Relaxed structures from a DFT study of Ag substituting for Rh at the Σ5 (310)[001] symmetric tilt grain boundary in CsCl-type RhAl

They can include metastable forms and reference structures, such as a clean host or a free molecule. Learned potentials proposed many of the starting structures, and made any amorphous part.

A slab (AgAl78Rh77), relaxed in r2SCAN with the first 24 atoms held:
156
Lattice="8.9356 0 0 0 9.419 0 0 0 38.47" pbc="T T F"
Al 1.491 3.22 15.878
Al 4.47 3.22 15.878
Al 7.448 3.22 15.878
Rh 0.002 1.298 16.538
Rh 2.98 1.298 16.538
Rh 5.959 1.298 16.538
Al 1.491 6.065 16.52
Al 4.47 6.065 16.52
Al 7.448 6.065 16.52
Rh 0.002 4.334 17.822
Rh 2.98 4.334 17.822
Rh 5.959 4.334 17.822
Al 1.491 8.882 17.813
Al 4.47 8.882 17.813
Al 7.448 8.882 17.813
Rh 0.002 1.294 19.109
Rh 2.98 1.294 19.109
Rh 5.959 1.294 19.109
Al 1.491 6.041 19.126
Al 4.47 6.041 19.126
Al 7.448 6.041 19.126
Al 1.491 3.213 19.758
Al 4.47 3.213 19.758
Al 7.448 3.213 19.758
Al 1.492 3.181 6.508
Al 4.471 3.181 6.508
Al 7.449 3.181 6.508
Rh 0.002 1.371 7.343
Rh 2.981 1.371 7.343
Rh 5.959 1.371 7.343
Al 1.491 8.886 8.114
Al 4.47 8.886 8.114
Al 7.448 8.886 8.114
Rh 0.003 4.234 8.2
Rh 2.981 4.234 8.2
Rh 5.96 4.234 8.2
Al 1.491 2.371 9.123
Al 4.47 2.371 9.123
Al 7.449 2.371 9.123
Rh 0.001 7.107 9.135
Rh 2.98 7.107 9.135
Rh 5.958 7.107 9.135
Al 1.491 5.224 9.983
Al 4.47 5.225 9.983
Al 7.448 5.224 9.983
Rh 0.002 0.481 10.09
Rh 2.98 0.481 10.09
Rh 5.959 0.481 10.09
Al 1.491 7.979 10.947
Al 4.47 7.979 10.947
Al 7.448 7.979 10.947
Rh 0.002 3.308 11.011
Rh 2.981 3.308 11.011
Rh 5.96 3.308 11.011
Al 1.491 1.411 11.941
Al 4.47 1.411 11.941
Al 7.448 1.411 11.941
Rh 0.002 6.094 11.979
Rh 2.98 6.094 11.979
Rh 5.959 6.094 11.978
Al 1.491 4.202 12.873
Al 4.47 4.202 12.873
Al 7.448 4.202 12.873
Rh 0.002 8.92 12.863
Rh 2.98 8.921 12.863
Rh 5.959 8.921 12.863
Rh 0.002 2.342 13.82
Rh 2.98 2.343 13.82
Rh 5.959 2.343 13.82
Al 1.491 7.046 13.834
Al 4.47 7.046 13.834
Al 7.448 7.046 13.834
Al 1.491 0.436 14.751
Al 4.469 0.436 14.751
Al 7.448 0.436 14.751
Rh 0.002 5.089 14.783
Rh 2.98 5.09 14.783
Rh 5.959 5.09 14.783
Rh 0.002 7.951 15.737
Rh 2.98 7.95 15.737
Rh 5.959 7.951 15.736
Rh 0.001 7.935 19.902
Rh 2.98 7.935 19.902
Rh 5.958 7.935 19.903
Al 1.491 0.422 20.875
Al 4.469 0.422 20.874
Al 7.448 0.422 20.874
Rh 0.002 5.075 20.878
Rh 2.981 5.079 20.887
Rh 5.958 5.079 20.887
Rh 0.001 2.323 21.84
Rh 2.98 2.323 21.839
Rh 5.958 2.323 21.839
Al 1.491 7.028 21.793
Al 4.469 7.029 21.796
Al 7.448 7.028 21.793
Al 1.491 4.174 22.772
Al 4.47 4.175 22.775
Al 7.448 4.174 22.772
Rh 0.002 8.911 22.782
Rh 2.981 8.911 22.781
Rh 5.959 8.911 22.781
Al 1.491 1.392 23.693
Al 4.47 1.392 23.692
Al 7.448 1.392 23.693
Rh 0.002 6.079 23.677
Rh 2.981 6.086 23.699
Rh 5.959 6.086 23.699
Al 1.492 7.977 24.645
Al 7.448 7.977 24.645
Rh 0.002 3.262 24.668
Rh 2.98 3.264 24.665
Rh 5.96 3.263 24.665
Al 4.47 7.98 24.651
Rh 0.002 0.463 25.604
Rh 2.979 0.464 25.597
Rh 5.96 0.464 25.597
Al 1.491 5.152 25.597
Al 4.47 5.155 25.601
Al 7.449 5.153 25.597
Rh 0.002 7.036 26.484
Rh 2.98 7.053 26.52
Rh 5.959 7.053 26.52
Al 1.488 2.332 26.589
Al 4.47 2.336 26.579
Al 7.451 2.332 26.589
Rh 0.002 4.205 27.467
Rh 2.978 4.21 27.456
Rh 5.961 4.21 27.456
Al 1.488 8.973 27.477
Al 4.47 8.98 27.48
Al 7.452 8.973 27.477
Al 1.484 6.114 28.41
Al 4.47 6.108 28.41
Al 7.455 6.114 28.41
Rh 2.983 1.458 28.517
Rh 5.958 1.458 28.517
Rh 0.002 1.45 28.557
Rh 0.002 8.042 29.267
Rh 2.98 8.026 29.274
Rh 5.96 8.027 29.274
Al 1.485 3.345 29.503
Al 4.47 3.337 29.488
Al 7.454 3.345 29.503
Rh 2.983 5.234 30.196
Rh 5.956 5.234 30.196
Rh 0.001 5.268 30.21
Al 1.52 0.405 30.348
Al 7.42 0.405 30.348
Al 4.47 0.41 30.352
Al 1.511 6.994 31.213
Al 4.47 6.986 31.217
Al 7.429 6.994 31.213
Rh 2.962 8.79 32.025
Rh 5.979 8.79 32.026
Ag 0.002 8.92 32.377

A slab (AgAl78Rh77), relaxed in r2SCAN with the first 24 atoms held:
156
Lattice="8.9356 0 0 0 9.419 0 0 0 38.47" pbc="T T F"
Al 1.491 3.22 15.878
Al 4.47 3.22 15.878
Al 7.448 3.22 15.878
Rh 0.002 1.298 16.538
Rh 2.98 1.298 16.538
Rh 5.959 1.298 16.538
Al 1.491 6.065 16.52
Al 4.47 6.065 16.52
Al 7.448 6.065 16.52
Rh 0.002 4.334 17.822
Rh 2.98 4.334 17.822
Rh 5.959 4.334 17.822
Al 1.491 8.882 17.813
Al 4.47 8.882 17.813
Al 7.448 8.882 17.813
Rh 0.002 1.294 19.109
Rh 2.98 1.294 19.109
Rh 5.959 1.294 19.109
Al 1.491 6.041 19.126
Al 4.47 6.041 19.126
Al 7.448 6.041 19.126
Al 1.491 3.213 19.758
Al 4.47 3.213 19.758
Al 7.448 3.213 19.758
Al 1.619 3.073 6.4
Al 7.32 3.073 6.4
Al 4.47 3.175 6.499
Rh 0.002 1.458 7.328
Rh 3.001 1.343 7.358
Rh 5.938 1.343 7.358
Ag 0.001 4.618 7.83
Al 4.469 8.84 8.105
Al 1.475 8.894 8.104
Al 7.464 8.894 8.103
Rh 2.938 4.237 8.169
Rh 6.002 4.236 8.168
Al 1.509 2.371 9.118
Al 4.47 2.381 9.126
Al 7.43 2.371 9.118
Rh 0.001 7.133 9.149
Rh 2.966 7.099 9.128
Rh 5.972 7.1 9.127
Al 1.492 5.232 10.013
Al 4.47 5.23 9.962
Al 7.446 5.233 10.013
Rh 0.001 0.509 10.068
Rh 2.982 0.478 10.089
Rh 5.956 0.478 10.089
Al 4.469 7.972 10.939
Rh 0.002 3.315 10.982
Rh 2.976 3.32 10.993
Rh 5.964 3.319 10.992
Al 1.496 7.989 10.952
Al 7.442 7.989 10.952
Al 1.491 1.413 11.94
Al 4.469 1.413 11.936
Al 7.447 1.413 11.939
Rh 0.002 6.091 11.975
Rh 2.984 6.096 11.981
Rh 5.955 6.096 11.98
Al 1.489 4.201 12.875
Al 4.469 4.204 12.87
Al 7.45 4.201 12.875
Rh 0.002 8.925 12.853
Rh 2.982 8.923 12.861
Rh 5.957 8.923 12.861
Rh 0.001 2.341 13.825
Rh 2.98 2.345 13.812
Rh 5.958 2.345 13.812
Al 1.492 7.048 13.835
Al 4.469 7.049 13.838
Al 7.447 7.048 13.835
Al 1.492 0.436 14.751
Al 4.469 0.437 14.752
Al 7.447 0.436 14.751
Rh 0.002 5.092 14.78
Rh 2.981 5.089 14.783
Rh 5.958 5.089 14.782
Rh 0.002 7.952 15.733
Rh 2.98 7.951 15.737
Rh 5.96 7.951 15.737
Rh 0.001 7.934 19.902
Rh 2.98 7.934 19.903
Rh 5.958 7.934 19.903
Al 1.49 0.421 20.873
Al 4.469 0.421 20.873
Al 7.448 0.421 20.873
Rh 0.001 5.079 20.886
Rh 2.98 5.079 20.886
Rh 5.958 5.079 20.887
Rh 0.001 2.323 21.838
Rh 2.98 2.323 21.837
Rh 5.958 2.323 21.838
Al 1.491 7.028 21.795
Al 4.469 7.028 21.795
Al 7.448 7.028 21.795
Al 1.491 4.175 22.772
Al 4.47 4.175 22.772
Al 7.448 4.175 22.772
Rh 0.002 8.909 22.781
Rh 2.98 8.909 22.781
Rh 5.959 8.909 22.781
Al 1.491 1.391 23.69
Al 4.47 1.391 23.69
Al 7.448 1.391 23.69
Rh 0.002 6.085 23.698
Rh 2.981 6.085 23.698
Rh 5.959 6.085 23.698
Al 1.491 7.977 24.649
Al 4.47 7.977 24.649
Al 7.448 7.977 24.649
Rh 0.002 3.262 24.662
Rh 2.981 3.262 24.662
Rh 5.959 3.262 24.662
Rh 0.002 0.46 25.596
Rh 2.98 0.46 25.596
Rh 5.959 0.46 25.596
Al 1.491 5.153 25.598
Al 4.47 5.153 25.598
Al 7.448 5.153 25.598
Rh 0.002 7.049 26.519
Rh 2.98 7.049 26.519
Rh 5.959 7.049 26.519
Al 1.491 2.33 26.576
Al 4.47 2.33 26.576
Al 7.448 2.33 26.576
Rh 0.002 4.204 27.451
Rh 2.98 4.204 27.451
Rh 5.959 4.204 27.451
Al 1.491 8.97 27.481
Al 4.47 8.97 27.481
Al 7.448 8.97 27.481
Al 1.491 6.104 28.411
Al 4.469 6.104 28.411
Al 7.448 6.104 28.411
Rh 0.002 1.449 28.512
Rh 2.981 1.449 28.512
Rh 5.959 1.449 28.512
Rh 0.002 8.019 29.274
Rh 2.98 8.019 29.274
Rh 5.959 8.019 29.274
Al 1.491 3.329 29.483
Al 4.47 3.329 29.484
Al 7.448 3.329 29.483
Rh 0.001 5.222 30.193
Rh 2.98 5.222 30.193
Rh 5.958 5.222 30.193
Al 1.491 0.412 30.344
Al 4.47 0.412 30.344
Al 7.448 0.412 30.344
Al 1.491 6.962 31.217
Al 4.469 6.962 31.217
Al 7.448 6.962 31.217
Rh 0.002 8.767 31.982
Rh 2.981 8.767 31.982
Rh 5.959 8.767 31.982
